First-principles data

According to r²SCAN+rVV10, the reaction Si-O-H* + InMe3 → Si-O-InMe2* + CH4 (next cycle's ligand exchange; following O-H* + SiCl4 → O-SiCl3* + HCl and then O-SiCl3* + H2O → O-SiCl2(OH)* + HCl and then O-SiCl2(OH)* + H2O → O-SiCl(OH)2* + HCl and then O-SiCl(OH)2* + H2O → O-Si(OH)3* + HCl; the grafted Si is bonded to one O of the surface) on α-cristobalite SiO2(101) at a hydroxyl coverage of 4.9 nm⁻² (one OH per silanol Si) (1.63 nm² cell) (remark: charges from the smooth valence density) has a net charge on the reacting O atom from Bader analysis of the transition state of -1.49 e, a net charge on the reacting H atom from Bader analysis of the transition state of 0.54 e, a net charge on the reacting In atom from Bader analysis of the transition state of 1.34 e and a net charge on the reacting C atom from Bader analysis of the transition state of -0.45 e.